Computed values

Ta3Nb4 [I4/mmm], -2.4% biaxial strain in the (001) plane
functional: r²SCAN+SOC
density of electronic states g(E) within roughly 0.2 eV on either side of the Fermi level: 1.379 states/eV per atom
strain-induced change in total energy: 15.00 meV atom⁻¹
⟨σ∥⟩ (tension positive): -6.196 GPa

tetragonal Pt4Cu [I4/mmm, No. 139]
functional: AM05
remark: doubtful: it includes the strain energy of another functional's geometry
formation energy: -0.04 eV per atom

monoclinic MgBePN3 [Cm, No. 8]
functional: DFT-LDA
volume: 9.3 Å^3/atom

orthorhombic SnHf2SiO8 [Immm, No. 71]
functional: r2SCAN meta-GGA
lowest q = 0 optical phonon frequency ν_opt (minus sign if imaginary): 53.84 cm⁻¹
mean phonon thermal conductivity κph at a temperature of 300 K: 13.38 W/mK
direction-averaged lattice contribution to the thermal conductivity at room temperature with every element isotopically pure: 13.52 W/mK

zinc blende BP, +1% uniaxial deformation along [110]
functional: CHGNet 0.3.0 (machine-learned potential)
strain-induced change in total energy: 0.343 meV atom⁻¹
uniaxial stress (+ tensile, − compressive): 0.974 GPa

cubic Ba2LuPO6 [Fm-3m, No. 225]
functional: DFT (PBEsol)
remark: without LO-TO splitting
highest-frequency Γ mode without LO–TO splitting: 751 cm⁻¹

MgBe3O4 [Cm]
functional: revPBE0
calculated band-gap energy: 8.29 eV

D019 WCo3 [P63/mmc, No. 194], under biaxial strain of -3% in the (10-10) plane
functional: EAM (force field)
strain-induced change in total energy: -47.18 meV atom⁻¹
⟨σ∥⟩ (tension positive): 3.303 GPa